compound  symmetry  case  theory  result
YZr$_2$Ni$_2$  No. 139  fixed YTa$_2$Ni$_2$ cell  r²SCAN  mean distance to the nearest neighbour 2.540 Å; mean distance from the Zr site to its 4 nearest neighbours 2.573 Å
Ti$_2$NiAu  No. 99  (100) plane strained biaxially by +2.4%, remaining dimensions unchanged  r²SCAN  mean distance to the nearest neighbour 2.655 Å; shortest distance from Ti to its first shell of neighbours 2.552 Å; longest distance from Ti to its first shell of neighbours 3.345 Å
TiRuNiAl  F-43m  on the lattice of TiRuRhAl  r²SCAN  mean distance to the nearest neighbour 2.620 Å; mean distance from the Ni site to its 8 nearest neighbours 2.620 Å
AgInS$_2$  No. 156  fixed AgInSe$_2$ cell  r²SCAN  mean distance to the nearest neighbour 2.517 Å
GdTeSe$_2$O  No. 129  +2.4% [100]/[001] shear strain  PBEsol  mean distance to the nearest neighbour 2.516 Å; shortest distance from O to its first shell of neighbours 2.294 Å; longest distance from O to its first shell of neighbours 2.298 Å
SO$_3$  No. 14  (001) plane strained biaxially by +2.25%, remaining dimensions unchanged  r2SCAN+D3(BJ)  mean distance to the nearest neighbour 1.464 Å; shortest distance from O to its first shell of neighbours 1.408 Å; longest distance from O to its first shell of neighbours 1.634 Å
BaCaSnO$_4$  No. 63  fixed BaSrSnO$_4$ cell  HSE06  mean distance to the nearest neighbour 2.181 Å; mean distance from the Ca site to its 9 nearest neighbours 2.801 Å
LaCuAs  P63/mmc  on the lattice of LaAgAs  r²SCAN  mean distance to the nearest neighbour 2.815 Å; mean distance from the Cu site to its 3 nearest neighbours 2.566 Å
H2Ba2SOI2  Cm  on the lattice of H2Pb2SOI2  r2SCAN+rVV10  mean distance to the nearest neighbour 2.018 Å; mean distance from the Ba site to its first shell of neighbours 2.820 Å
TiNbGe  No. 59  fixed TiMoGe cell  PBEsol  mean distance to the nearest neighbour 2.554 Å; mean distance from the Nb site to its 10 nearest neighbours 2.711 Å
Ge3Si  Pmma  +3% biaxial strain in the (010) plane, other dimensions held  r²SCAN  mean distance to the nearest neighbour 2.460 Å; shortest distance from Si to its first shell of neighbours 2.442 Å; longest distance from Si to its first shell of neighbours 2.473 Å
PbSi$_2$Ge$_3$  No. 156  fixed SnSi$_2$Ge$_3$ cell  r²SCAN  mean distance to the nearest neighbour 2.427 Å; mean distance from the Pb site to its 4 nearest neighbours 2.623 Å
Sn$_2$Ge$_2$S$_3$Se  No. 8  (001) plane strained biaxially by +2%, remaining dimensions unchanged  PBEsol  mean distance to the nearest neighbour 2.624 Å; shortest distance from Ge to its first shell of neighbours 2.469 Å
GaAl$_2$N$_3$  No. 119  (001) plane strained biaxially by -3%, remaining dimensions unchanged  PBEsol  mean distance to the nearest neighbour 1.865 Å; shortest distance from Ga to its first shell of neighbours 1.906 Å; longest distance from Ga to its first shell of neighbours 1.906 Å
ZnAlBSe4  I-4  on the lattice of ZnAlBS4  r²SCAN  mean distance to the nearest neighbour 2.115 Å; mean distance from the Se site to its first shell of neighbours 2.028 Å
BeSiB  No. 216  fixed BeAlB cell  r²SCAN  mean distance to the nearest neighbour 2.143 Å; mean distance from the Si site to its 4 nearest neighbours 2.143 Å
B3 BeSe  -  +2.25% [001]/[110] shear strain  r²SCAN  mean distance to the nearest neighbour 2.224 Å; shortest distance from Se to its first shell of neighbours 2.224 Å; longest distance from Se to its first shell of neighbours 2.252 Å
Li$_2$MgBr$_4$  No. 65  +2.25% [100]/[001] shear strain  HSE06  mean distance to the nearest neighbour 2.681 Å; shortest distance from Li to its first shell of neighbours 2.720 Å; longest distance from Li to its first shell of neighbours 2.782 Å
LaRhGe$_3$  No. 107  fixed LaCoGe$_3$ cell  r²SCAN  mean distance to the nearest neighbour 2.544 Å; mean distance from the Rh site to its 5 nearest neighbours 2.398 Å
HfMnAu$_4$  No. 12  +3% [010]/[100] shear strain  r²SCAN  mean distance to the nearest neighbour 2.804 Å; shortest distance from Mn to its first shell of neighbours 2.781 Å; longest distance from Mn to its first shell of neighbours 2.943 Å
NbTaV  No. 74  +3% [100]/[001] shear strain  r²SCAN  mean distance to the nearest neighbour 2.711 Å; shortest distance from Nb to its first shell of neighbours 2.992 Å; longest distance from Nb to its first shell of neighbours 3.263 Å
rock-salt TiN  No. 225  +1.2% [001]/[110] shear strain  r²SCAN  mean distance to the nearest neighbour 2.116 Å; shortest distance from N to its first shell of neighbours 2.116 Å; longest distance from N to its first shell of neighbours 2.116 Å
beta-Ga$_2$Se$_3$  No. 9  (001) plane strained biaxially by +1.6%, remaining dimensions unchanged  r²SCAN  mean distance to the nearest neighbour 2.391 Å; shortest distance from Ga to its first shell of neighbours 2.344 Å; longest distance from Ga to its first shell of neighbours 2.486 Å
CsAcTeSe  R3m  +1% uniaxial strain along [11-20], other dimensions held  r²SCAN  mean distance to the nearest neighbour 3.355 Å; shortest distance from Te to its first shell of neighbours 3.349 Å; longest distance from Te to its first shell of neighbours 3.355 Å